Computed values

Ga2Al3P4As (R3m, No. 160) by DFT (PBEsol) -> theoretical band-gap energy 1.08 eV
InN (110) (F-43m, No. 216), 7.1 Å film by HSEsol -> theoretical band-gap energy 1.28 eV [experiment: bulk InN (zincblende, F-43m): band gap = 0.61 eV (direct)]
wurtzite AlP (11-20), 3.9 Å film by PBE0@PBE -> theoretical band-gap energy 3.71 eV [experiment: bulk AlP (F-43m): band gap = 2.5 eV (300 K)]
GeSnSTe (11-20) (R3m, No. 160), 6.3 Å film by HSE06@PBE -> theoretical band-gap energy 1.01 eV
SiGeO4 (P2_1, No. 4) by HSEsol -> theoretical band-gap energy 6.33 eV
Hf2ZrTi2S10 (C2, No. 5), nanosheet, 1 layer by PBE+D3(BJ) -> theoretical band-gap energy 0.60 eV
beta-Si3N4 (P63/m), (0001) surface, 5.9 Å film by DFT (PBEsol) -> theoretical band-gap energy 2.21 eV [experiment: bulk Si3N4 (amorphous): band gap = 5.0 eV (stoichiometric)]
InGaSe2 (P6_3mc, No. 186) by HSE06@PBE -> theoretical band-gap energy 1.06 eV
GaAlSe3 (Cm, No. 8) by vdW-DF -> theoretical band-gap energy 0.84 eV
RbLi2Au3 (P-3m1) by DFT (PBEsol) -> theoretical band-gap energy 0.00 eV
Ti2BC, (100) film, about 9 Å thick (on the ordered crystal's own axes), with Zr for the outermost Ti by DFT (PBE) -> theoretical band-gap energy 0.00 eV
TiVCN (110) (P4/mmm, No. 123), 10.4 Å film by DFT (PBEsol) -> theoretical band-gap energy 0.00 eV
SnSi3 (P-3m1), (10-10) surface, 14.0 Å film, hydrogen-capped by DFT (PBE) -> theoretical band-gap energy 0.19 eV
Li6CdCl8 (Fm-3m, No. 225) by PBE+D3(BJ) -> theoretical band-gap energy 4.21 eV
Ag2Ti2SiGe (100) (Pmn2_1, No. 31), 3.8 Å film by DFT-LDA -> theoretical band-gap energy 0.00 eV
Al6AsP2Sb3 (Cm, No. 8) by DFT (PBEsol) -> theoretical band-gap energy 0.31 eV